Q: What does DFT (r2SCAN) give for ZrO2:(Sc,Ta) in the polar Pca2₁ phase, on 6.25% and 6.25% of cation sites respectively (unstressed, a single quasi-random Zr28Sc2Ta2O64 supercell, uniform P reversal in which polar and spacer layers trade places) (remark: not checked against measurements)?
A: The energy of the reversed state relative to the start, with the dopants left in place is 1.2 meV per formula unit and the spontaneous polarization (half the charge switched along c) is 51.7 μC/cm².

Q: What does hybrid DFT (HSE06) give for H_i in a-In-Ga-Zn-O (In:Ga:Zn = 1:1:2) (sample-averaged, EF = CBM, ½H2 reference) (remark: a learned potential made the glass; not checked against measurements)?
A: The formation energy at the most stable site (charge +1) is -0.99 eV and the formation energy at the most stable site (charge -1, counting only the hydride at -1) is 0.62 eV.

Q: What does HSE06-D3(BJ)//r2SCAN+rVV10 give for the reaction GaBr2* + F* + SiBr4(g) → GaBr3* + SiFBr3(g) at a top Ga atom (originally bonded to 3 F and 2 O) on fluorinated β-Ga2O3(010) with 11.6 F/nm² (1.37 nm^2 surface supercell) (remark: not checked against measurements; a state may be metastable; the surface is metastable, as it has a lower form)?
A: The reaction energy of the ligand's uptake is -0.40 eV.

Q: What does r2SCAN+rVV10 give for the reaction As-Se + H2O → As-OH + H-Se of one molecule with one As-Se bond in amorphous As2Se3 (at one 2.43 Å bond picked as typical, with the attacked As bonded to 3 Se, and the leaving Se to 2 As at an angle of 98° to the bond, with the molecule beside it, before it reacts) (remark: a learned potential made the glass)?
A: The Bader charge of the attacked As is 0.55 e, the Bader charge of the leaving Se is -0.43 e, the Bader charge of the molecule's O is -1.26 e and the Bader charge of the transferred H is 0.61 e.

Q: What does r2SCAN + T-matrix and Boltzmann transport give for iron on the boron site (Fe_B) in BN (boron nitride) in F-43m (charge +1, defect conc. 1E20 cm-3, w/o free-carrier scattering) (remark: this method missed its lab check on dopants that give free carriers; the defect's scattering is probably a little low)?
A: The mean phonon-defect scattering rate from the force-constant change alone (3 THz) is 0.077 ns⁻¹, the mean phonon-defect scattering rate from the force-constant change alone (4 THz) is 0.26 ns⁻¹, the mean phonon-defect scattering rate from the force-constant change alone (6 THz) is 1.5 ns⁻¹, the mean phonon-defect scattering rate from the force-constant change alone (8 THz) is 6.0 ns⁻¹, the mean phonon-defect scattering rate from the force-constant change alone (12 THz) is 75 ns⁻¹ and the mean phonon-defect scattering rate from the force-constant change alone (16 THz) is 110 ns⁻¹.

Q: What does LAK on r2SCAN geometries give for an O atom (bonded to 2 In, 1 Ga and 1 Zn; to 1 In, 1 Ga and 1 Zn without the defect; 3.13 Å from the defect) at an O vacancy (charge +2; the missing O was bonded to 4 In; nearest metals In at 2.0 Å, In at 2.3 Å, In at 2.4 Å, In at 2.4 Å and Ga at 3.3 Å) in amorphous In-Ga-Zn oxide (In:Ga:Zn = 3:1:2) (remark: such values missed their lab check; a learned potential made the glass; includes a lasting rearrangement of the glass; the sign means little, as η is near 1)?
A: The quadrupole coupling C_Q of ¹⁷O is -2.18 MHz.

Q: What does harmonic transition-state theory on optB88-vdW//rev-vdW-DF2 give for the surface reaction ScCl3(ads) + AlI2(ads) → AlClI2(ads) + ScCl2(ads) on Al/Sc-terminated Al3Sc(111) (remark: the same calculation in rev-vdW-DF2 missed its lab check on barriers; the barrier may be too low, as DFT didn't follow the whole path)?
A: The log10 of the forward rate constant in s⁻¹ (200 °C, per site at unit coverages) is 5.9, the log10 of the forward rate constant in s⁻¹ (300 °C, per site at unit coverages) is 7.3, the log10 of the forward rate constant in s⁻¹ (400 °C, per site at unit coverages) is 8.2 and the log10 of the backward rate constant in s⁻¹ (300 °C, per site at unit coverages) is 13.1.

Q: What does PBEsol ΔSCF on r2SCAN+rVV10 geometries give for a C atom (bonded to 3 H and N; one of 3 alike) of intact adsorbed NMe3 on adsorbate-free Mo(110) (θ = 0.89 nm⁻²) (remark: not checked against measurements)?
A: The core-level C 1s binding-energy shift (relative to C bonded to 3 H and N in gaseous NMe3, after adding the adsorbate-free surface's work function) is -0.85 eV.

Q: What does PBE0-D3(BJ)//ωB97X-D3(BJ) give for the gas-phase electron-impact dissociative ionization e + NClBr2 → NBr2⁺ + Cl + 2e (remark: not checked against measurements)?
A: The thermochemical threshold energy at 0 K is 11.14 eV.

Q: What does HSE06 on r2SCAN+rVV10 geometries give for antipolar orthorhombic (Pbca) Hf0.5Zr0.5O2 with La on 12.5% of the cation sites, Ti on 6.25% of the cation sites and compensating vacancies on 3.12% of the O sites (stress-free, one quasi-random Hf13Zr13La4Ti2O62 cell) (remark: not checked against measurements)?
A: The energy relative to the polar Pca21 phase is -12.1 meV per formula unit.

Q: What does rev-vdW-DF2 on r2SCAN+rVV10 geometries give for the reaction Ta-O + H2 → Ta-H + H-O of one molecule with one Ta-O bond in amorphous Ta2O5 (at one 1.92 Å bond picked for a low transition state, with the attacked Ta bonded to 5 O, and the leaving O to 2 Ta at an angle of 132° to the bond) (remark: not checked against measurements; a learned potential made the glass; the search is unsure in glasses with a metal)?
A: The energy of the molecule beside the bond before it reacts (relative to the free gas and the empty glass) is 0.24 eV.

Q: What does CCSD(T)//ωB97X-D3(BJ) give for gas-phase negative ion formation via e⁻ + CHClBr → CClBr + H⁻ (remark: not checked against measurements)?
A: The thermochemical threshold energy at 0 K is 2.91 eV.

Task: estimate the HISS result for H at an interstitial site near the interface between (001)-oriented silicon and its SiO2 overlayer in model 3 (5.6 Å into the amorphous SiO2 from interface 1, bonded to 1 O at charge +1, bonded to 1 Si at charge -1, Fermi level at the VBM of Si, against H2 molecules) (remark: one site in one model; its depth differs with its charge; not checked against measurements).
Answer: formation energy (charge -1) 3.15 eV

Q: What does r2SCAN+rVV10 give for the removal of one surface atom as RuCl4(g) on Cl-covered RuAl(110) at a coverage of 8.0 Cl atoms/nm², starting from the clean surface (1.00 nm^2 surface supercell) (remark: not checked against measurements; an upper bound; r2SCAN+rVV10's magnetism here may be an artefact)?
A: The removal energy (at the easiest site found, with any ligands taken from the surface) is 8.49 eV.

Q: What does B2GP-PLYP-D3(BJ)//ωB97X-D3(BJ) give for the gas-phase dissociative electron attachment e⁻ + MoO2Me → Mo(O)Me⁻ + O (remark: not checked against measurements; a ground state's spin is unsure; spin-contaminated)?
A: The thermochemical threshold energy at 0 K is 5.81 eV.

Task: estimate the rev-vdW-DF2 result for CH3O* → CH3* + O* on the Si-terminated NiSi2(111) surface.
Answer: C-O distance in the transition state (breaking bond) 2.13 Å, magnitude of the transition state's imaginary frequency (rigid slab) 514 cm-1, net Bader charge on the adsorbate in the transition state -1.15 e and zero-point correction to the forward barrier -0.12 eV

Task: estimate the r2SCAN on r2SCAN+rVV10 geometries result for one Ar atom in amorphous Si28B6P4O75 (BPSG, 3 B : 2 P : 14 Si) (remark: not checked against measurements; the glass is a bond-switching model).
Answer: barrier to permeation (highest point of the easiest path through the glass, relative to the free gas, median over 5 cells) 1.22 eV and barrier to diffusion (highest point of the easiest path through the glass, relative to the lowest site, median over 5 cells) 1.19 eV

Task: estimate the hybrid DFT (HSE06) result for a single vacancy neighboring a hydrogen interstitial defect (V_C–H_i) in cubic diamond (carbon) (minimum-energy configuration at every charge state).
Answer: lowest principal value of the elastic dipole (positive if it expands the crystal) (charge -1, Fermi level at the valence band top) 3.1 eV, middle principal value of the elastic dipole (positive if it expands the crystal) (charge -1, Fermi level at the valence band top) 3.1 eV and highest principal value of the elastic dipole (positive if it expands the crystal) (charge -1, Fermi level at the valence band top) 12.1 eV

Q: What does optB88-vdW//r2SCAN+rVV10 give for the reaction MeSO3H → O3SMe* + H* (by O-H scission, opening one of the surface's Si-O bonds; MeSO3H = methanesulfonic acid) on amorphous SiO2 with 4.1 OH per nm² (1.45 nm² cell) (remark: not checked against measurements; one patch of a glass that a learned potential made; the slab has a lower form)?
A: The reaction energy (from the separated reactants to the adsorbed products) is -1.24 eV.

Q: What does HSE06 (partly with r2SCAN force constants) + T-matrix and Boltzmann transport give for Zr on C's site in 4H-SiC in P63mc (4H polytype, quasi-cubic (k) C site, charge +2, Zr relaxed off the site, no free-carrier scattering, 1e20 defects/cm³) (remark: the same calculation in r2SCAN missed its lab check on dopants that give free carriers; the defect's scattering is probably a little low; from a small supercell, whose images affect the defect strongly)?
A: The mean phonon-defect scattering rate from the force-constant change alone (2 THz) is 0.58 ns⁻¹, the mean phonon-defect scattering rate from the force-constant change alone (3 THz) is 3.8 ns⁻¹, the mean phonon-defect scattering rate from the force-constant change alone (4 THz) is 24 ns⁻¹, the mean phonon-defect scattering rate from the force-constant change alone (6 THz) is 140 ns⁻¹, the mean phonon-defect scattering rate from the force-constant change alone (8 THz) is 190 ns⁻¹ and the mean phonon-defect scattering rate from the force-constant change alone (12 THz) is 240 ns⁻¹.

Task: estimate the PBE0-D3(BJ)/SMD//B3LYP-D4 result for NH3-promoted Si–N hydrolysis of the silicon nitride model cluster SiF3-NHSiH3 in water (explicit solvation by 3 further H2O, 1 mol dm⁻³ etchant, by an associative mechanism) (remark: this method missed its lab check; no saddle was found, so a constrained structure stands in for it).
Answer: Gibbs energy of the first transition state relative to the separated reactants (Si-O forms, 25 °C) 28.3 kJ/mol

Q: What does ωB97M-V//ωB97X-D3(BJ) give for the gas-phase dissociation SiI(OMe)3⁻ → Si(OMe)3 + I⁻ (remark: not checked against measurements; the ion is at best metastable)?
A: The dissociation energy at 0 K is 0.59 eV.

Q: What does DFT (r2SCAN) give for O-site vacancy in amorphous quaternary In–Ga–Zn–O, In:Ga:Zn = 2:1:1 (O-site average, local bonding environment 1 In/1 Ga/1 Zn) (remark: a learned potential made the glass; not checked against measurements)?
A: The energy relative to the average O site (charge +2) is 0.05 eV.

Task: estimate the HSE06 on r2SCAN geometries result for an O atom (bonded to 3 Ga; 2.84 Å from the defect) at interstitial H (charge -1; as H on metal; nearest metals Ga at 1.6 Å, Zn at 2.4 Å, Ga at 3.0 Å, Ga at 3.2 Å and Zn at 3.3 Å) in non-crystalline Ga-Zn oxide of metal composition Ga:Zn = 1:1 (remark: such values missed their lab check; a learned potential made the glass; usually not the lowest form at this charge).
Answer: quadrupole coupling C_Q of ¹⁷O -2.12 MHz